| compound | symmetry | functional | remark | result |
|---|---|---|---|---|
| Mn₈C₃N | C2/m | PBEsol+DMFT | - | largest long-lived d-shell local moment in the paramagnetic state 2.495 μB; max. d-shell μ_inst 3.015 μB |
| Pd₂BaP₂ | P4/mmm | r2SCAN-L | - | E_f -0.84 eV atom⁻¹ |
| B₇PSb₆ | I4̄m2 | GGA-PBEsol | - | frequency of the lowest Γ-point optical mode (negative values denote imaginary frequencies) 69.70 cm⁻¹ |
| Al₂GaInSb₄ | Amm2 | PET-MAD-S 1.6 (machine-learned potential) | without LO-TO splitting | highest phonon wavenumber at q = 0 (without LO–TO splitting) 313 cm⁻¹ |